DFT results

| crystal | functional | remark | log₁₀ of the upper limit on doping in cm⁻³ |
|---|---|---|---|
| CuAlO2–CuGaO2 alloy (50% CuGaO2) doped with Mg to 10^19.9 cm⁻³, grown at 700 °C, anion share 0.9, copper share 1 and a hydrogen partial pressure of 10^−2 bar, with a post-growth anneal at 600 °C | Our DFT code (r2SCAN) | hydrogen from H2 or its compound with the anion, whichever gives it the lower chemical potential; in holes, at the solubility limit | 20.70 |
| 10^20.37 cm⁻³ Ga-doped Si after growth at 1200 °C in 10^0 bar of hydrogen followed by an anneal at 600 °C | VASP (PBEsol with hybrid band edges) | in holes, at the solubility limit | 20.04 |
| GaAs, doped with 10^20 cm⁻³ Be, grown at 900 °C with anion share 0.7 and 10^−1 bar of hydrogen, annealed at 400 °C | VASP (PBEsol) | in holes, at the solubility limit | 20.89 |
| ZnSe (dopant: Li, doping density: 10^18.3/cm³, growth: 850 °C at anion share 1) | Our DFT code (r2SCAN) | in holes, at the solubility limit | 19.97 |